First-principles data

Crystal, System, Theory, Result
gaseous GeMe2F, name: fluorodimethylgermanium, ωB97X-D3(BJ), Ge(center)–C(ligand) distance 1.958 Å; Ge–F interatomic distance 1.765 Å; carbon–germanium–carbon angle 113 deg; C–Ge–F interatomic angle 104 deg
gaseous GeMe3(NSi2H6), name: (disilylamino)trimethylgermane, ωB97X-D3(BJ), Ge(center)–C(ligand) distance 1.947 Å; Ge–N interatomic distance 1.865 Å; carbon–germanium–carbon angle 111 deg; min ∠C-Ge-N 107 deg; max. bond angle C-Ge-N 108 deg
the gas-phase ligand exchange GeH4 + Zn(C2H5)2 → GeH3CH2CH3 + ZnH(C2H5), -, ωB97X-D3(BJ), d(Ge–C) of the new bond in the first product 1.95 Å; MBO of the newly formed Ge–C bond in product 1 1.02; charge on Ge in the first product from Hirshfeld population analysis 0.27 e; new Zn–H bond length in the second product 1.54 Å; MBO of the newly formed Zn–H bond in product 2 0.94; Hirshfeld partial charge q(Zn) in the second product 0.41 e
gaseous GeEt4, name: tetraethylgermane, ωB97X-D3(BJ), Ge(center)–C(ligand) distance 1.960 Å; smallest C–Ge–C valence angle 109 deg; largest C–Ge–C bond angle 110 deg
gaseous GeMeF2⁺, "singlet, cation of: difluoro(methyl)germanium", ωB97X-D3(BJ), Ge–C interatomic distance 1.901 Å; Ge(center)–F(ligand) distance 1.671 Å; min ∠C-Ge-F 125 deg; max. bond angle C-Ge-F 126 deg; fluorine–germanium–fluorine angle 109 deg
gaseous GeMe(OMe)3⁺, "doublet, cation of: trimethoxy(methyl)germane", ωB97X-D3(BJ), Ge(center)–C(ligand) distance 1.903 Å; distance from the Ge centre to the nearest ligand O atom 1.723 Å; maximum Ge–O distance (central atom to ligand) 2.018 Å; min ∠C-Ge-O 101 deg; max. bond angle C-Ge-O 124 deg; smallest O–Ge–O valence angle 95 deg